According to PET-OMAD-S (machine-learned potential), the (010) surface of Sc2CuSe (space group Cmcm) (10.5 Å film) has a surface energy of 0.50 J/m2. At the MS-PBEl level, Na substituting for Mg (site 1 of 3) in wadsleyite (Mg2SiO4) (space group Imma) (1 in 8) shows a net spin moment of the cell of 1 μB and a largest spin moment on one atom of 0.242 μB. At the PBEsol level, a rhombohedral Cd₄Se₃Te(11-20) slab (space group R3m) (6.6 Å thick layer) shows an electron affinity of 4.07 eV. At the r2SCAN level, the neutral Mg vacancy (VMg) in cubic magnesium cobalt gallium carbide (MgCo₆GaC₂) (space group Fm-3m) (cell size N_atoms = 40) shows a mean outward shift of the defect site's first shell of neighbours of -0.025 Å and a largest shift of a host atom of 0.025 Å.